r2SCAN+rVV10//rev-vdW-DF2 gives the reaction Si(CH3)(N(CH3)2)* → N(CH3)2* + SiCH3* on Mo(110) (remark: the same calculation in rev-vdW-DF2 missed its lab check) an activation energy (E_a) relative to the adsorbed reactant state of 0.27 eV. RPBE//rev-vdW-DF2 predicts that the elementary step *BOC(CH3)(CHC(CH3)(O)) → *acac + *B over Ru(10-15) (acac: acetylacetonate) has an activation energy (E_a) relative to the adsorbed reactant state of 0.82 eV.